Calculated properties

Compound  Functional  Remark  Activation energy along the proposed path, from the adsorbed reactant [eV]  Maximum energy along the proposed reaction path, relative to the gas-phase reactant [eV]
Zn(C2H5)F(a) → Zn(C2H5)(a) + F(a) on the Mo(110) facet  rev-vdW-DF2  this method missed its lab check; no saddle, as the path falls straight to the products; the top lies below the separated reactants or products  -0.07  -1.89